Computed values

Formula	Case	Method	Remark	In 1s binding energy shift in the initial-state approximation, relative to the In mean in the pristine film [eV]	Initial-state In 1s core-level binding energy shift relative to the same atom in the defect-free structure [eV]
InGaZnO4 in a low-density amorphous state at 5.53 g/cm³	In atom (bonded to 4 O; 3.54 Å from the defect) at an O vacancy (charge 0; the missing O was bonded to 1 In, 1 Ga and 2 Zn; nearest metals Ga at 1.6 Å, Zn at 1.8 Å, In at 2.2 Å, Zn at 2.6 Å and Ga at 3.5 Å)	r2SCAN	not checked against measurements; a learned potential made the glass; with the core hole its sign may differ	0.13	-0.01